DFT results

Compound; Case; Method; Remark; ²⁷Al isotropic hyperfine coupling constant [MHz]; ²⁷Al anisotropic hyperfine constant b (A∥ = a + 2b) [MHz]
2H-aluminium nitride; N-Ga pair (N(i)–Ga(Al)), charge +2, spin 1/2, about C1 symmetry, nucleus: Al with 4 N at 1.83 to 1.95 Å, 2.79 Å from the atom with the most spin; r²SCAN on HSE06 geometries; the isotropic part lacks core polarization; 51.7; 8.57